| Crystal | Case | Functional | Remark | Result |
|---|---|---|---|---|
| reaction Ru(cod)(CO)3* → Ru(CO)3* + cod* on Ru(0001) precovered with 7.5 CO per nm² | 1.59 nm² cell, cod: 1,5-cyclooctadiene | RPBE//rev-vdW-DF2 | a ligand is bound by another atom than usual; only an estimate, as no saddle converged; the reactant is unbound in this method, so this means little | activation barrier from the adsorbed reactant 2.92 eV |
| reaction Al(C2H5)(acac)* → Al(acac)* + C2H5* on Al/Cu-terminated θ-CuAl2(101) | acac: acetylacetonate | rev-vdW-DF2 | this method missed its lab check | activation barrier from the adsorbed reactant 0.91 eV |
| Si<sub>3</sub>H<sub>8</sub>* dissociation to SiH<sub>3</sub>SiH<sub>2</sub>* and SiH<sub>3</sub>* on Si-precovered, Si-terminated Mo<sub>3</sub>Si(110) (8.9 added atoms/nm²) | surface cell area 1.35 nm² | RPBE//rev-vdW-DF2 | the reactant is unbound in this method, so this means little | activation barrier from the adsorbed reactant 0.92 eV |
| reaction AlF* → Al* + F* on Al-terminated D023-ZrAl3(110) | - | RPBE//rev-vdW-DF2 | - | activation barrier from the adsorbed reactant 0.35 eV; energy of the transition state relative to the gas-phase reactant -1.16 eV |
| Mo(CH<sub>2</sub>CHCHCH<sub>2</sub>)<sub>3</sub>* dissociation to Mo(CH<sub>2</sub>CHCHCH<sub>2</sub>)<sub>2</sub>(CH<sub>2</sub>CHCCH<sub>2</sub>)* + H* at the (110) surface of molybdenum | - | RPBE//rev-vdW-DF2 | the barrier may be far too high, as the path may not begin at the reactant's lowest pose | activation barrier from the adsorbed reactant 1.00 eV |
| reaction AlCl3* → AlCl2* + Cl* on Al-terminated RuAl(100) precovered with 1.9 dmbd per nm² | 1.61 nm² cell, dmbd: 2,3-dimethylbutadiene | optB88-vdW//rev-vdW-DF2 | the same calculation in rev-vdW-DF2 missed its lab check on clean surfaces' barriers; the saddle has no imaginary mode on a rigid slab; the layer rearranges into a higher form than its reference, and a lower one may exist | activation barrier from the adsorbed reactant 1.05 eV; energy of the transition state relative to the gas-phase reactant -1.53 eV |
| the reaction N2O* → NO* + N* on Ir(111) precovered with 1.9 (EtCp) per nm² | 1.61 nm² cell | RPBE//rev-vdW-DF2 | the reactant is unbound in this method, so this means little | activation barrier from the adsorbed reactant 0.72 eV |
| reaction Ni(acac)2* → Ni(CH3C(O)CHC(CH2)O)(acac)* + H* on Ni/Si-terminated NiSi(111) precovered with 3.9 I per nm² | 1.54 nm² cell, acac: acetylacetonate | RPBE//rev-vdW-DF2 | the reactant is unbound in this method, so this means little | activation barrier from the adsorbed reactant 1.54 eV |